DFT results

α-aluminum(III) oxide [R3̄c], Pt-for-Al substitution, charge -2, spin 1/2, about C1 symmetry, nucleus: Pt with 3 O at 2.01 to 2.12 Å, part of the defect and with the most spin
functional: DD-PBE0 on HSE06 geometries
remark: transition-metal guests' couplings missed their lab check; this charge is never the stable one; the orbital term is left out, and may be large
axial ¹⁹⁵Pt hyperfine coupling b (A∥ = a + 2b): -281 MHz

otherwise clean GaAs(111)A with the 2×2 reconstruction, reaction C2H5* + H* → C2H6(g) (recombinative desorption) at two bonded surface atoms (Ga-C2H5 and As-H), 1.66 nm² surface cell
functional: ωB97M-V//r²SCAN+rVV10
remark: not checked against measurements
reaction energy (to the separated products): -0.38 eV
reaction energy (to the adsorbed products, before desorption): -0.65 eV
desorption energy of the gaseous product: 0.28 eV